{"compound": "the Mo adatom on Si-terminated A15 Mo3Si(210)", "system": "ideal cut, lowest-energy termination", "method": "PBEsol", "remark": "not checked against measurements; this ideal face wouldn't be stable in equilibrium", "effective formation energy at 300 °C relative to the stoichiometric bulk crystal [eV]": 0.51}
{"compound": "RhSi (rhodium silicide)", "space_group": "P213", "system": "V_Rh–V_Si complex", "method": "RPBE", "remark": "the same calculation in r2SCAN missed its lab check on diffusion in compounds", "effective formation energy at 300 °C and exact stoichiometry [eV]": 1.87}
{"compound": "IrSi (iridium monosilicide)", "space_group": "Pnma", "system": "native Ir interstitial", "method": "PBEsol", "remark": "not checked against measurements; the perfect crystal would probably distort at 0 K; the crystal distorts easily, so it may depend on the cell; may not be converged with the cell's size", "effective formation energy at 300 °C and exact stoichiometry [eV]": 1.85}
{"compound": "the Al vacancy on Al/Cu-terminated C2/m CuAl(100)", "system": "ideal cut, lowest-energy termination, cell with β = 125°", "method": "PBEsol", "remark": "not checked against measurements; its lowest form is Al vacancy plus Cu vacancy plus Cu adatom; this ideal face wouldn't be stable in equilibrium", "effective formation energy at 300 °C relative to the stoichiometric bulk crystal [eV]": 0.77}
{"compound": "Re2Al", "space_group": "I4/mmm", "system": "Al_Re–V_Re defect complex", "method": "RPBE", "remark": "the same calculation in r2SCAN missed its lab check on diffusion in compounds", "effective formation energy at 300 °C and exact stoichiometry [eV]": 2.81}
{"compound": "single Si adatom on the Lu/Si-terminated surface of the CrB-type LuSi(001) slab", "system": "ideal cut", "method": "PBEsol", "remark": "not checked against measurements; this ideal face wouldn't be stable in equilibrium", "effective formation energy at 300 °C relative to the stoichiometric bulk crystal [eV]": -0.25}
{"compound": "Os(ads) on the CsCl-type OsAl(100) surface (Al termination)", "system": "ideal cut, lowest-energy termination", "method": "RPBE", "remark": "not checked against measurements; uses lower magnetic states in which it wasn't relaxed", "effective formation energy at 300 °C relative to the stoichiometric bulk crystal [eV]": 1.68}
{"compound": "AuAl", "space_group": "P21/m", "system": "native Au interstitial, cell with β = 92°", "method": "r2SCAN", "remark": "not checked against measurements", "effective formation energy at 300 °C and exact stoichiometry [eV]": 1.83}
{"compound": "the Pd adatom on Pd/Si-terminated Fe2P-type Pd2Si(0001)", "system": "ideal cut, lowest-energy termination", "method": "r2SCAN", "remark": "not checked against measurements; the crystal distorts easily, so it may depend on the cell", "effective formation energy at 300 °C relative to the stoichiometric bulk crystal [eV]": 0.67}
{"compound": "Si adatom on Si-terminated W5Si3-type W5Si3(101)", "system": "top atoms shifted to the lowest form found in the cut's own cell", "method": "PBEsol", "remark": "not checked against measurements; a lower form of the defect may exist", "effective formation energy at 300 °C relative to the stoichiometric bulk crystal [eV]": 0.29}
{"compound": "CuAl2", "space_group": "I4/mcm", "system": "Cu on Al's site paired with one Al vacancy", "method": "PBEsol", "remark": "the same calculation in r2SCAN missed its lab check on diffusion in compounds", "effective formation energy at 300 °C and exact stoichiometry [eV]": 2.00}
{"compound": "Al adatom on Al-terminated D513 Cu2Al3(0001)", "system": "top atoms shifted to the lowest form found in the cut's own cell", "method": "r2SCAN", "remark": "not checked against measurements; this form of the face wouldn't be stable in equilibrium", "effective formation energy at 300 °C relative to the stoichiometric bulk crystal [eV]": -0.77}